Calculated properties

| Crystal | Space group | Functional | Result |
|---|---|---|---|
| CdTl2GeBr6 | R3, no. 146 | r2SCAN+rVV10 | first-neighbor distance r(Cd–Br) 2.73 Å; first-neighbor distance r(Ge–Br) 2.74 Å; first-neighbor distance r(Tl–Br) 3.29 Å |
| GdAgRb2Cl6 | Fm-3m, no. 225 | r2SCAN+rVV10 | first-neighbor distance r(Gd–Cl) 2.64 Å; first-neighbor distance r(Ag–Cl) 2.67 Å; first-neighbor distance r(Rb–Cl) 3.75 Å |
| IOCl | P21/c, no. 14 | r2SCAN+rVV10 | first-neighbor distance r(I–O) 1.91 Å; first-neighbor distance r(I–Cl) 2.51 Å |
| C14H8Cl2N4 | P21/c | r2SCAN+rVV10 | first-neighbor distance r(C–H) 1.08 Å; distance between nearest nitrogen atoms 1.31 Å; first-neighbor distance r(C–N) 1.34 Å; distance between nearest carbon atoms 1.38 Å; first-neighbor distance r(C–Cl) 1.74 Å |
| Rb2OHBr | P21/m, no. 11 | r2SCAN+rVV10 | first-neighbor distance r(O–H) 0.97 Å; first-neighbor distance r(Rb–O) 2.68 Å; first-neighbor distance r(H–Br) 3.11 Å |
| U3BiO4 | P4/mmm, no. 123 | r2SCAN+U | first-neighbor distance r(U–O) 2.33 Å; first-neighbor distance r(Bi–U) 3.49 Å |
| Al2Ga2AgCa | P-3m1, no. 164 | r2SCAN | first-neighbor distance r(Ga–Al) 2.57 Å; first-neighbor distance r(Ag–Al) 2.85 Å; first-neighbor distance r(Ca–Ga) 3.07 Å |
| Ti3ZnN | Cmcm | r2SCAN | first-neighbor distance r(Ti–N) 2.06 Å; first-neighbor distance r(Ti–Zn) 2.68 Å |
| Mg6Sc2Y | P6/mmm, no. 191 | r2SCAN | distance between nearest magnesium atoms 2.87 Å; distance between nearest scandium atoms 3.22 Å; distance between nearest yttrium atoms 3.22 Å |
| Ga7Al | Fm-3m | r2SCAN | first-neighbor distance r(Ga–Al) 2.92 Å; distance between nearest gallium atoms 2.92 Å |
| YTlGeS4 | P21/m, no. 11 | r2SCAN+rVV10 | first-neighbor distance r(Ge–S) 2.18 Å; first-neighbor distance r(Y–S) 2.75 Å; first-neighbor distance r(Tl–S) 3.09 Å |
| Am5AgS8 | I-4, no. 82 | r2SCAN | first-neighbor distance r(Ag–S) 2.77 Å; first-neighbor distance r(Am–S) 2.79 Å |